Simulation summary

1. VPtTe4 [P2/m], (100) plane strained biaxially by -3%: LDA electronic density of states near the Fermi level (within about 0.2 eV) 0.575 states/eV per atom, near-E_F spin polarization 44.82 %, highest spin moment of any atom 1.525 μB
2. MgH4O2Cl2 [C2/m], [001]–[010] shear strain: +3.38%: GGA-PBE (remark: without LO-TO splitting) highest phonon wavenumber at q = 0 (without LO–TO splitting) 3500 1/cm
3. Sb2Ge3O9, two-dimensional (2D) nanosheet, +1.5% in-plane uniaxial strain perpendicular to the shortest lattice vector: r²SCAN elastic strain energy 0.343 meV atom⁻¹, in-plane uniaxial stress (+ tensile, − compressive) 0.318 N/m
4. beta-Ga2O3 [C2/m], -1.2% biaxial strain in the (001) plane: HSE06@PBE calculated smallest direct gap 4.182 eV; vs experiment: unstrained Ga2O3 (β, C2/m): smallest direct gap 4.9 eV (ARPES)